Simulation summary

| Crystal | Case | Method | Mean bond length from La to the ligand's carboxyl O [Å] | Mean bond length from La to the ligand's amine N [Å] | Mean bond length from La to water [Å] | Number of hydrogen bonds donated to the outer waters | Number of hydrogen bonds accepted from the outer waters |
|---|---|---|---|---|---|---|---|
| [La(C10H12N2O8)(H2O)3]⁻ in aqueous solution | roughly capped square antiprismatic, singlet, ligand bound by 2 amine N and 4 carboxyl O; ligand, in any protonation state: ethylenediaminetetraacetate | B3LYP-D4/C-PCM with 12 explicit outer waters | 2.548 | 2.851 | 2.706 | 6 | 11 |